compound, space group, method, lowest zone-center optical phonon frequency (negative if imaginary) [cm^-1]
NaLiZrF6, P312, DFT-HSE06, 98.38